Computed values

clean Ru(0001), reaction SiMe2(nBu)(NMe2) → SiMe2(nBu)* + NMe2* (SiMe2(nBu)(NMe2) = butyl(dimethylamino)dimethylsilane), lateral cell area 1.01 nm², under 10 Pa of gas by transition-state theory on r²SCAN+rVV10 (remark: this method missed its lab check on sticking probabilities; a lower path may exist; crowded by its periodic images; with estimated vibrations) => log10 of the prefactor of the reaction from the adsorbed state in s⁻¹ at 250 °C 12.2, lg(k/s⁻¹) for the reaction starting from the adsorbed state, 250 °C 2.5
α-cristobalite SiO$_{2}$(101) at a single-silanol coverage of 4.9 groups/nm², etch step (*O)SiF3 + MeOH(g) → *OH + SiF3(OCH3)(g) (MeOH breaking the last Si-O back bond; once the site has reacted with 2 HF), lateral cell size: 1.63 nm² by r²SCAN+rVV10 => highest occupied level of the slab relative to the vacuum level before reaction -8.26 eV, vacuum-aligned LUMO level of the starting slab -1.62 eV, E$_{HOMO}$ − E$_{vac}$ of the slab (after the step, any gaseous product desorbed) -7.96 eV, bottom of the slab's unoccupied states relative to vacuum at the end of the step, with any evolved gas removed -1.47 eV
low-density non-crystalline InGaZnO$_{4}$ (mass density 5.24 g/cm³), O atom (bonded to 3 In; to 4 In without the defect; 2.33 Å from the defect) at an O vacancy (charge 0; the missing O was bonded to 2 In and 1 Zn; nearest metals In at 1.8 Å, Zn at 2.1 Å, In at 2.5 Å, Ga at 3.1 Å and Ga at 3.6 Å) by DFT-r2SCAN (remark: not checked against measurements; a learned potential made the glass; with the core hole its sign may differ) => initial-state oxygen 1s core-electron binding energy minus its mean value in the film without defects 0.21 eV, O 1s binding energy shift without final-state effects, relative to the same atom in the absence of the defect 0.14 eV
amorphous GaZnO_x (Ga/Zn = 1/2), Zn atom (bonded to 4 O; 2.51 Å from the defect) at interstitial H (charge +1; as a hydroxyl; nearest metals Ga at 2.4 Å, Zn at 2.5 Å, Zn at 2.6 Å, Ga at 2.8 Å and Zn at 3.1 Å) by DFT-r2SCAN (remark: not checked against measurements; a learned potential made the glass; without the cell's charged background, about 0.2 eV higher per unit of positive charge; with the core hole its sign may differ) => initial-state zinc 1s core-electron binding energy minus its mean value in the film without defects 0.53 eV, Zn 1s binding energy shift without final-state effects, relative to the same atom in the absence of the defect 0.47 eV
clean W(100), one impact of a neutral 15 eV He atom, incident along the normal, on a line that passes 0.90 Å from W at the top and 1.31 Å from W 1.5 Å below the top, slab at 0 K, at the moment of the greatest force on the projectile by PBEsol on r²SCAN geometries (remark: not checked against measurements; one trajectory, not a mean) => P.E. w.r.t. the resting slab and a non-interacting projectile 8.50 eV
the reaction Mo((CH3)3CN)2(N(CH3)2)2(NH2)* → Mo((CH3)3CN)2(N(CH3)2)(NH2)* + N(CH3)2* on Mo/N-terminated β-Mo2N(001) by optB88-vdW//rev-vdW-DF2 (remark: this method puts whole depositions too far uphill) => ΔE$_{rxn}$ (species adsorbed separately) -1.88 eV
bare ($\bar{1}$11) surface of monoclinic HfO$_{2}$, F atom (bonded to 3 Hf of the surface) of reacted F2 (split into 2 × F (on Hf)), surface coverage 0.76 nm⁻² by PBEsol ΔSCF on r²SCAN+rVV10 geometries (remark: not checked against measurements; other products may be lower) => F 1s binding energy shift relative to F bonded to F in gas-phase F$_{2}$ -7.51 eV
vapor-phase conversion of AlCl3 and Si2H6 into AlHCl2 and SiH3SiH2Cl by exchange of ligands by PW6B95-D3(BJ)//ωB97X-D3(BJ) (remark: not checked against measurements; the saddle lies below the separated products) => activation enthalpy at 298 K relative to the separated reactants on the singlet surface 51.8 kJ mol⁻¹